Zirconium replacing aluminum next to chlorine replacing oxygen (ZrAl–ClO) in sapphire (Al2O3) (charge 0, spin 1, about C1 symmetry, nucleus: O with 3 Al at 1.78 to 1.92 Å and 1 Zr at 2.11 Å, 2.11 Å from the atom with the most spin) was studied in r²SCAN on HSE06 geometries (remark: the ground state is unsure), where its ∫(ρ↑ − ρ↓) dV over the atom's Voronoi cell equals 0.104 electrons.

An interstitial lithium atom next to lanthanum replacing hafnium (Li_{i}–La_{Hf}) in m-HfO2 (charge +2, spin 1, about C1 symmetry, nucleus: Hf with 7 O at 2.01 to 2.38 Å and 1 Li at 2.78 Å, 3.96 Å from the atom with the most spin) was studied in DFT-HSE06, where its ∫(ρ↑ − ρ↓) dV over the atom's Voronoi cell equals -0.014 electrons, its local s-channel spin population (PAW-sphere projection) equals -0.001 electrons and its N_d↑ − N_d↓ in the atom's PAW sphere equals -0.014 electrons.

Within r²SCAN on HSE06 geometries, magnesium replacing silicon next to chlorine replacing carbon (MgSi–ClC) in 4H-SiC (4H polytype, charge 0, spin 1/2, on the hexagonal site of C and the quasi-cubic site of Si, about C1 symmetry, nucleus: C with 4 Si at 1.83 to 1.90 Å, 1.83 Å from the atom with the most spin, the higher in isotropic coupling's size of 2 such) is found to have a ∫(ρ↑ − ρ↓) dV over the atom's Voronoi cell of 0.030 electrons.

Within DFT-HSE06, antimony replacing silicon next to phosphorus replacing germanium (SbSi–PGe) in zinc blende SiGe (F-43m) (an ordered alloy, charge +1, spin 1/2, about C3v symmetry, nucleus: Si with 4 Ge at 2.38 to 2.40 Å, 6.44 Å from the atom with the most spin, mean of 3 alike) is found to have a ∫(ρ↑ − ρ↓) dV over the atom's Voronoi cell of 0.020 electrons, a local s-channel spin population (PAW-sphere projection) of 0.002 electrons, a p-orbital spin population in the atom's PAW sphere of 0.002 electrons and a N_d↑ − N_d↓ in the atom's PAW sphere of 0.002 electrons.